First-principles data

Task: estimate the r2SCAN result for substitutional Sb on the Sn site (6-fold site) in Co3Sn2 (C2/m) (1 out of 12) (remark: doubtful).
Answer: near-Fermi-level density of states (DOS, window half-width ≈ 0.4 eV) 0.580 states/eV per atom, spin polarization near EF -39.43 % and total spin magnetic moment of the cell 27.9 μ_B

Q: What does r²SCAN-L give for a neutral Ti vacancy in TiHf2C2N (P3m1) (24-atom simulation cell, with respect to the elemental phases) (remark: doubtful: it includes the strain energy of another functional's geometry)?
A: The ΔEf is 6.20 eV.

Q: What does HSE06 give for a neutral O vacancy (site 2 of 3) in KCrC4H4O10 (C2/m) (periodic cell with 40 atoms)?
A: The calculated largest gap near EF is 3.138 eV, the calculated HOMO-LUMO gap is 3.138 eV, the total spin magnetic moment of the cell is 6 μ_B and the largest atomic spin magnetic moment is 2.656 μ_B.

Q: What does r²SCAN+D3(BJ) give for a neutral S vacancy in Sb2OSSe (C2/m) (30-atom cell)?
A: The avg. 1NN radial relaxation around the defect (+ outward, − inward) is -0.196 Å and the maximum atomic displacement in the host lattice is 0.316 Å.

Task: estimate the r2SCAN result for a neutral V vacancy in Al2V2O7 (C2/c) (44-atom cell, from the pure elements) (remark: doubtful: it includes the strain energy of another functional's geometry).
Answer: ΔEf 6.44 eV

Q: What does PET-OMat-S (machine-learned potential) give for PbSn2Se2Te (P3m1)?
A: The lowest q = 0 optical phonon frequency ν_opt (minus sign if imaginary) is 21.81 cm^-1.

Task: estimate the HSE06 result for a neutral Sc-on-Ag antisite in La2ScAg (P4mm) (periodic cell with 32 atoms).
Answer: near-Fermi-level density of states (DOS, window half-width ≈ 0.4 eV) 1.101 states/eV per atom

Task: estimate the PBEsol result for Ni5Pd3B4 (Cm).
Answer: formation enthalpy -0.21 eV atom⁻¹

Q: What does PBEsol give for In substituting for Si in reidite (ZrSiO4) (I41/a) (1 in 10)?
A: The total spin magnetic moment of the cell is 0.996 μ_B and the largest atomic spin magnetic moment is 0.073 μ_B.

Task: estimate the HSE06 result for a (001) thin film of Ta2W (approx. thickness 10 Å, V instead of the outermost Ta) (remark: doubtful).
Answer: work function Φ 3.44 eV

Q: What does PBEsol give for a (010)-oriented surface of HfCo6Ga5 (Cmmm) (d_slab = 6.1 Å)?
A: The surface formation energy is 1.83 J/m².

Task: estimate the r2SCAN result for a (11-20)-oriented surface of CaLaPTe (R3m) (d_slab = 19.5 Å).
Answer: conduction band minimum below the vacuum level 3.07 eV

Q: What does r2SCAN give for S substituting for Cl (4-fold site) in KCdCl3 (Imma) (1 in 18)?
A: The substitution energy is 2.83 eV.

Task: estimate the BLYP result for Zr3CoNi2Al3 (P-62m).
Answer: near-Fermi-level density of states (DOS, window half-width ≈ 0.4 eV) 0.778 states/eV per atom

Task: estimate the MACE-MPA-0 (machine-learned potential) result for substitutional Zr on the Hf site (14-fold site) in Ti2Ni-type Hf2Pt (1 out of 16).
Answer: substitution energy 0.05 eV

Task: estimate the MACE-MPA-0 (machine-learned potential) result for a (101)-oriented surface of Ti4WMn5 (P4/mmm) (d_slab = 11.6 Å).
Answer: surface formation energy 2.56 J/m²

Q: What does PBEsol give for a (100)-oriented surface of CuHgSI (Pna21) (d_slab = 10.6 Å)?
A: The calculated energy gap is 0.95 eV.

Q: What does LDA give for substitutional W on the Cu site in orthorhombic SrCuO2 (25% W doping)?
A: The near-Fermi-level density of states (DOS, window half-width ≈ 0.4 eV) is 0.226 states/eV per atom.

Task: estimate the mBEEF result for substitutional Ge on the Al site (next to 6 Al and 6 Rh) in Rh2Al5 (P63/mmc) (1 out of 20).
Answer: substitution energy 1.56 eV

Task: estimate the r²SCAN+SOC result for substitutional P on the Se site in Cu3SbSe4 (P-43m) (1 out of 16) (remark: doubtful: it includes the strain energy of another functional's geometry).
Answer: substitution energy 0.67 eV

Task: estimate the HSE12 result for a (100)-oriented surface of SrIn2I4 (C2/m) (d_slab = 12.2 Å) (remark: doubtful: it includes the strain energy of another functional's geometry).
Answer: surface formation energy 0.03 J/m²

Task: estimate the PBEsol result for a (010)-oriented surface of cadmium metastannate (P21/m) (d_slab = 9.8 Å).
Answer: E_vac − E_VBM 6.18 eV

Q: What does r2SCAN give for a (001)-oriented surface of Ag2In (Cmcm) (d_slab = 12.0 Å)?
A: The mean distance to the closest neighbouring atom is 2.934 Å, the film thickness (nucleus to nucleus) is 10.07 Å and the closest atom–atom distance is 2.929 Å.

Q: What does HSEsol give for a (100)-oriented surface of SrPdAuSn2 (P4/nmm) (d_slab = 9.3 Å) (remark: doubtful: it includes the strain energy of another functional's geometry)?
A: The surface formation energy is 0.88 J/m².